Calculated properties

With optB88-vdW, we obtain for Al<sub>2</sub>Co<sub>3</sub>GeTi<sub>2</sub>W (Pm) a mean density of states in a window of roughly ±0.4 eV centred on E<sub>F</sub> of 0.793 states/eV per atom. With HISS, we obtain for substitutional Sr on the Y site (Sr<sub>Y</sub>) in intermetallic YAl<sub>6</sub> (P4/nbm) (1 in 4) a mean density of states in a window of roughly ±0.4 eV centred on E<sub>F</sub> of 0.216 states/eV per atom. With r²SCAN+D3(BJ), we obtain for Cl substituting for Se (site 7 of 7) in HfZr4Se7Te3 (P3m1) (1 in 21) a mean density of states in a window of roughly ±0.4 eV centred on E<sub>F</sub> of 0.272 states/eV per atom. With PBEsol, we obtain for substitutional Pd on the Rh site (Pd<sub>Rh</sub>) in intermetallic V<sub>6</sub>RhPt (Pm-3) (1 in 4) a mean density of states in a window of roughly ±0.4 eV centred on E<sub>F</sub> of 1.160 states/eV per atom. Calculations on substitutional Li on the Pt site (Li<sub>Pt</sub>) in Pt<sub>2</sub>B (platinum boride) (P6<sub>3</sub>/mmc) (25% Li) with LDA yield a mean density of states in a window of roughly ±0.4 eV centred on E<sub>F</sub> of 0.422 states/eV per atom. With HISS, we obtain for C<sub>3</sub>N<sub>4</sub>Ti<sub>8</sub> (C2/m) a mean density of states in a window of roughly ±0.4 eV centred on E<sub>F</sub> of 0.216 states/eV per atom. Calculations on substitutional Al on the Zn site (Al<sub>Zn</sub>) in As<sub>2</sub>CuO<sub>2</sub>Y<sub>2</sub>Zn (P-4m2) (1 in 4) with vdW-DF2 yield a mean density of states in a window of roughly ±0.4 eV centred on E<sub>F</sub> of 0.191 states/eV per atom. With GAM, we obtain for a neutral vacant Nb site (Va<sub>Nb</sub>) (site 5 of 5) in intermetallic Nb<sub>11</sub>W (Immm) (36-atom cell) a mean density of states in a window of roughly ±0.4 eV centred on E<sub>F</sub> of 1.309 states/eV per atom. With r²SCAN+SOC, we obtain for substitutional Si on the Ge site (Si<sub>Ge</sub>) (5-fold site) in LaNiGe<sub>3</sub> (lanthanum nickel germanide) (I4mm) (1 in 15) a mean density of states in a window of roughly ±0.4 eV centred on E<sub>F</sub> of 0.251 states/eV per atom. Calculations on NbW<sub>2</sub>MoSe<sub>8</sub> (niobium tungsten molybdenum selenide) (Cm) with mBEEF yield a mean density of states in a window of roughly ±0.4 eV centred on E<sub>F</sub> of 0.276 states/eV per atom. With PBEsol, we obtain for intermetallic Nb<sub>2</sub>MoAl<sub>12</sub> (Cm) a mean density of states in a window of roughly ±0.4 eV centred on E<sub>F</sub> of 0.460 states/eV per atom and an enthalpy of mixing ΔH<sub>mix</sub> from the Cm end members MoAl<sub>4</sub> and NbAl<sub>4</sub> of 6.165 meV atom⁻¹. With HSE06, we obtain for a neutral B antisite on the Al site (B<sub>Al</sub>) in Nb<sub>4</sub>AlB (niobium aluminum boride) (P4/mcc) (24-atom cell) a mean density of states in a window of roughly ±0.4 eV centred on E<sub>F</sub> of 0.452 states/eV per atom. Calculations on a neutral Y vacancy in YHf2Rh3 (P4/mmm) (24-atom cell) with HISS yield a mean density of states in a window of roughly ±0.4 eV centred on E<sub>F</sub> of 0.442 states/eV per atom. Calculations on Co substituting for Pt in PtTe2 (P-3m1) (1 in 9) with OFR2 yield a mean density of states in a window of roughly ±0.4 eV centred on E<sub>F</sub> of 0.341 states/eV per atom. Calculations on VTaGe (vanadium tantalum germanide) (P-62m) with rSCAN yield a mean density of states in a window of roughly ±0.4 eV centred on E<sub>F</sub> of 0.360 states/eV per atom, a spin polarisation in the vicinity of the Fermi level of -18.40 % and a maximum local spin moment of 1.402 μ_B. Calculations on substitutional Ni on the Ir site (Ni<sub>Ir</sub>) in CaMnIrGe<sub>2</sub> (calcium manganese iridium germanide) (I-4m2) (20% Ni) with PBEsol yield a mean density of states in a window of roughly ±0.4 eV centred on E<sub>F</sub> of 0.522 states/eV per atom, a spin polarisation in the vicinity of the Fermi level of -15.74 %, a net spin magnetisation per cell of 12.62 μ_B and a maximum local spin moment of 2.623 μ_B. With HSE06, we obtain for CaCu4In (F-43m) a mean density of states in a window of roughly ±0.4 eV centred on E<sub>F</sub> of 0.311 states/eV per atom. With v2-sregTM, we obtain for intermetallic Fe<sub>6</sub>Pt<sub>2</sub>PdNi (P4mm) a mean density of states in a window of roughly ±0.4 eV centred on E<sub>F</sub> of 0.774 states/eV per atom, a spin polarisation in the vicinity of the Fermi level of -53.89 % and a maximum local spin moment of 3.053 μ_B. Calculations on substitutional Co on the Ti site (Co<sub>Ti</sub>) in intermetallic TiAu<sub>4</sub> (C2/m) (1 in 6) with r2SCAN yield a mean density of states in a window of roughly ±0.4 eV centred on E<sub>F</sub> of 0.447 states/eV per atom, a spin polarisation in the vicinity of the Fermi level of -3.61 %, a net spin magnetisation per cell of 2.433 μ_B and a maximum local spin moment of 2.077 μ_B. With PBEsol, we obtain for a neutral Br antisite on the Os site (Br<sub>Os</sub>) in cubic Br<sub>6</sub>K<sub>2</sub>Os (36-atom cell) a mean density of states in a window of roughly ±0.4 eV centred on E<sub>F</sub> of 0.521 states/eV per atom, a spin polarisation in the vicinity of the Fermi level of -52.81 %, a net spin magnetisation per cell of 5.08 μ_B and a maximum local spin moment of 1.400 μ_B. Calculations on substitutional Br on the Te site (Br<sub>Te</sub>) (site 6 of 6) in HfMo<sub>3</sub>Se<sub>2</sub>Te<sub>6</sub> (P3m1) (1 in 24) with OFR2 yield a mean density of states in a window of roughly ±0.4 eV centred on E<sub>F</sub> of 0.231 states/eV per atom. With r²SCAN+D3(BJ)+SOC, we obtain for Ta substituting for Cu in PtCu3 (Pm-3m) (1 in 24) a mean density of states in a window of roughly ±0.4 eV centred on E<sub>F</sub> of 0.312 states/eV per atom. Calculations on substitutional Bi on the Ti site (Bi<sub>Ti</sub>) in Ti<sub>2</sub>ZnN (titanium zinc nitride) (P6<sub>3</sub>/mmc) (6.25% Bi) with PBEsol yield a mean density of states in a window of roughly ±0.4 eV centred on E<sub>F</sub> of 0.502 states/eV per atom. With LDA, we obtain for Sb<sub>4</sub>Te<sub>7</sub>Y (P-3m1) a mean density of states in a window of roughly ±0.4 eV centred on E<sub>F</sub> of 0.383 states/eV per atom.